DFT results

According to r²SCAN, MoSc8 (space group I4/mmm) has an average net Bader charge per Sc atom of 0.53 e and an average net Bader charge per Mo atom of -3.76 e. At the r²SCAN level, AgIr5La8 (space group I-4) shows an average net Bader charge per La atom of 1.33 e, an average net Bader charge per Ir atom of -1.89 e and an average net Bader charge per Ag atom of -1.14 e. At the r²SCAN level, ordered Ba0.5Ca0.5MgSi (space group P-3m1) shows an average net Bader charge per Ba atom of 1.24 e, an average net Bader charge per Ca atom of 1.28 e, an average net Bader charge per Mg atom of 1.43 e and an average net Bader charge per Si atom of -2.69 e. At the r²SCAN level, C3Hf8N3P2 (space group P-3m1) shows an average net Bader charge per Hf atom of 1.95 e, an average net Bader charge per C atom of -2.13 e, an average net Bader charge per P atom of -1.60 e and an average net Bader charge per N atom of -2.01 e. At the r2SCAN+U level, IrNa2NiO4 (space group P2/m) shows an average net Bader charge per Na atom of 0.87 e, an average net Bader charge per Ni atom of 1.28 e, an average net Bader charge per Ir atom of 1.64 e and an average net Bader charge per O atom of -1.17 e. According to r²SCAN, CoFe14Si (space group Cmmm) has an average net Bader charge per Fe atom of 0.04 e, an average net Bader charge per Co atom of -0.18 e and an average net Bader charge per Si atom of -0.38 e. According to r²SCAN, BGaIr (space group Cmcm) has an average net Bader charge per Ir atom of -0.66 e, an average net Bader charge per Ga atom of 0.31 e and an average net Bader charge per B atom of 0.35 e. At the r²SCAN level, FeNi2Ti3 (space group P4/mmm) shows an average net Bader charge per Ti atom of 1.28 e, an average net Bader charge per Fe atom of -1.24 e and an average net Bader charge per Ni atom of -1.30 e.